Computed values

- β-trisilicon tetranitride (P63/m, no. 176), Sn at the Si position, uncharged defects at 1E20/cm3, mean over crystal directions: r²SCAN + T-matrix and Boltzmann transport (remark: this method missed its lab check; may not be converged in the phonon mesh; this method makes the pure crystal's conductivity far too high; a defect's relative effect may be much too large) lattice thermal conductivity suppression (1 − κ_L/κ_L,0) at 300 K 66 %
- 4H-carborundum, Ag at the Si position, 4H, Si(h) site, neutral charge state, 3 unpaired electrons, defect concentration 1×10²⁰ cm⁻³, directionally averaged: r²SCAN + T-matrix and Boltzmann transport (remark: this method missed its lab check; leaves out scattering by the defect's spin or reorientation) lattice thermal conductivity suppression (1 − κ_L/κ_L,0) at 300 K 63 %, thermal resistivity increment ΔW (300 K) 4.0 m K/kW
- cubic boron monoarsenide (F-43m, no. 216), La at the B position, neutral charge state, relaxed off-site La, defect density 1e20 cm^-3: r²SCAN + T-matrix and Boltzmann transport (remark: this method missed its lab check; rough, as an atom is too loosely held to be harmonic; its structure depends on the supercell's size) lattice thermal conductivity suppression (1 − κ_L/κ_L,0) at 300 K 95 %, thermal resistivity increment ΔW (300 K) 13 m K/kW
- Si (elemental silicon), Ni at an interstitial site, neutral, defect concentration 1 × 10²⁰ cm⁻³: r²SCAN + T-matrix and Boltzmann transport (remark: this method missed its lab check; rough, as an atom is too loosely held to be harmonic) lattice thermal conductivity suppression (1 − κ_L/κ_L,0) at 300 K 53 %, thermal resistivity increment ΔW (300 K) 6.8 m K/kW
- alpha-aluminium oxide (R-3c, no. 167), Fe at an interstitial site, charge state +2, free-carrier scattering neglected, defect concentration 1 × 10²⁰ cm⁻³, directionally averaged: HSE06 (partly with r²SCAN force constants) + T-matrix and Boltzmann transport (remark: the same calculation in r2SCAN missed its lab check on dopants that give free carriers; the defect's scattering is probably a little low) lattice thermal conductivity suppression (1 − κ_L/κ_L,0) at 300 K 20 %, thermal resistivity increment ΔW (300 K) 6.9 m K/kW
- monoclinic hafnium dioxide (P21/c, no. 14), Mo at the Hf position, charge state +2, free-carrier scattering neglected, defect concentration 1 × 10²⁰ cm⁻³, directionally averaged: PBEsol (partly with r²SCAN force constants) + T-matrix and Boltzmann transport (remark: the same calculation in r2SCAN missed its lab check on dopants that give free carriers; the defect's scattering is probably a little low; the host's anharmonic force constants fit less well than usual) lattice thermal conductivity suppression (1 − κ_L/κ_L,0) at 300 K 11 %, thermal resistivity increment ΔW (300 K) 9.0 m K/kW
- ZnO (zinc monoxide), B at the Zn position, charge state +1, free-carrier scattering neglected, defect concentration 1 × 10²⁰ cm⁻³, directionally averaged: r²SCAN + T-matrix and Boltzmann transport (remark: this method missed its lab check on dopants that give free carriers; the defect's scattering is probably a little low) lattice thermal conductivity suppression (1 − κ_L/κ_L,0) at 300 K 26 %, thermal resistivity increment ΔW (300 K) 7.5 m K/kW
- AlN (aluminium nitride), As at the Al position, charge state +2, free-carrier scattering neglected, defect concentration 1 × 10²⁰ cm⁻³, directionally averaged: PBEsol (partly with r²SCAN force constants) + T-matrix and Boltzmann transport (remark: the same calculation in r2SCAN missed its lab check on dopants that give free carriers; the defect's scattering is probably a little low) lattice thermal conductivity suppression (1 − κ_L/κ_L,0) at 300 K 48 %, thermal resistivity increment ΔW (300 K) 2.9 m K/kW
- zinc-blende GeSi (F-43m, no. 216), Fe at an interstitial site, ordered host lattice, charge-neutral defect with 2 unpaired electron spins, N_defect = 1 x 10^20 cm^-3: r²SCAN + T-matrix and Boltzmann transport (remark: this method missed its lab check; leaves out scattering by the defect's spin or reorientation; the real, disordered material conducts heat much less well) lattice thermal conductivity suppression (1 − κ_L/κ_L,0) at 300 K 43 %, thermal resistivity increment ΔW (300 K) 5.9 m K/kW
- MgO (magnesium monoxide), Ga at the Mg position, N_defect = 1e20 cm^-3, charge state +1, free-carrier scattering omitted: r²SCAN + T-matrix and Boltzmann transport (remark: this method missed its lab check on dopants that give free carriers; the defect's scattering is probably a little low) lattice thermal conductivity suppression (1 − κ_L/κ_L,0) at 300 K 18 %, thermal resistivity increment ΔW (300 K) 4.0 m K/kW
- cubic diamond (carbon), substitutional Mo, charge state +1, 1 unpaired electron, free-carrier scattering neglected, defect concentration 1 × 10²⁰ cm⁻³: r²SCAN + T-matrix and Boltzmann transport (remark: this method missed its lab check on dopants that give free carriers; leaves out scattering by the defect's spin or reorientation; rough, as its electronic state depends on the k-points) lattice thermal conductivity suppression (1 − κ_L/κ_L,0) at 300 K 85 %, thermal resistivity increment ΔW (300 K) 2.4 m K/kW
- GaAs (gallium monoarsenide), P at an interstitial site, N_defect = 1e20 cm^-3, charge state +1, free-carrier scattering omitted: HSE06 (partly with r²SCAN force constants) + T-matrix and Boltzmann transport (remark: the same calculation in r2SCAN missed its lab check on dopants that give free carriers; the defect's scattering is probably a little low; from a small supercell, whose images affect the defect strongly) lattice thermal conductivity suppression (1 − κ_L/κ_L,0) at 300 K 61 %, thermal resistivity increment ΔW (300 K) 34 m K/kW